Formula & Symmetry & System & Functional & Electron affinity [eV] & experimental value \\
\hline
In$_{3}$Al$_{2}$P$_{4}$As(11$\bar{2}$0) slab & R3m, #160 & d$_{slab}$ = 8.1 Å & LDA & 4.30 & - \\
Ca2Zn2S3Se & P3m1 & (11-20) surface, 6.3 Å film & LDA & 3.17 & - \\
ε-GaTe & - & sheet, 3 layers thick & HSE06@PBE & 3.86 & - \\
WS$_{2}$ & - & sheet & PBE & 3.73 & - \\
polar orthorhombic HfO$_{2}$(100) slab & Pca2$_{1}$, #29 & d$_{slab}$ = 5.2 Å & HSE06@PBE & 2.81 & HfO2 (phase not stated): electron affinity = 2.5 eV \\
K2HCl & R-3m & (11-20) surface, 6.4 Å film & vdW-DF2 & 0.92 & - \\
NaCl-type CsBr(001) slab & - & d$_{slab}$ = 10.8 Å & PBEsol & 1.39 & - \\
ordered Cd$_{0.75}$Zn$_{0.25}$Se(11$\bar{2}$0) slab & P3m1, #156 & d$_{slab}$ = 10.5 Å & PBEsol & 4.30 & - \\
ordered Sn$_{0.5}$Ge$_{0.5}$O$_{2}$(100) slab & Cmmm, #65 & d$_{slab}$ = 12.9 Å & PBEsol & 7.17 & - \\
LaSO & Cmce & (110) surface, 8.0 Å film & PBE & 1.72 & - \\
In$_{3}$PAsSb & - & (100) film, thickness ≈ 9 Å, indexed as {100} in the underlying tetragonal cell, Bi substituted for the outermost As & SCAN & 4.04 & - \\
AlBAs2 & R3m & (11-20) surface, 16.4 Å film & LAK & 4.29 & - \\
ordered GaAs$_{0.25}$Sb$_{0.75}$(010) slab & Cm, #8 & d$_{slab}$ = 8.5 Å & r²SCAN & 3.94 & - \\
ZrO2 & - & (100) film, about 10 Å thick & r²SCAN & 3.63 & - \\
Ba3In2O6 & I4/mmm & (101) surface, 12.4 Å film & rev-vdW-DF2 & 3.65 & - \\
HfSiC$_{2}$(11$\bar{2}$0) slab & R3m, #160 & d$_{slab}$ = 9.9 Å & rev-vdW-DF2 & 3.14 & - \\